First-principles data

TiPdAu3 in #8 by r²SCAN => net magnetic moment 0.00 μB per atom
Ca4IrAlSi2 in #140 by r²SCAN => net magnetic moment 0.00 μB per atom
SrNi2Si in #59 by r²SCAN => net magnetic moment 0.00 μB per atom
Heusler Ru2FeSn by r²SCAN => net magnetic moment 1.09 μB per atom [experiment: saturation moment per atom 0.825 μB (Heusler, 77 K, in a field of 7 kOe)]
BiFe2SbO6 in #8 by r²SCAN+U => net magnetic moment 0.00 μB per atom
gamma-Bi2WO6 by r²SCANh => net magnetic moment 0.00 μB per atom
LiPaUO6 in #15 by r²SCAN => net magnetic moment 0.00 μB per atom
BaSr5Zr6(BO3)12 in #5 by r²SCAN => net magnetic moment 0.00 μB per atom
ScMn3P3 in #8 by r²SCAN+rVV10 => net magnetic moment 0.25 μB per atom
monoclinic WO2 in #14 by r²SCAN => net magnetic moment 0.00 μB per atom
ZnTi2GeS6 in #62 by r²SCAN+rVV10 => net magnetic moment 0.00 μB per atom
Sr3BiMnFeTa2O12 in Cc by r²SCAN => net magnetic moment 0.00 μB per atom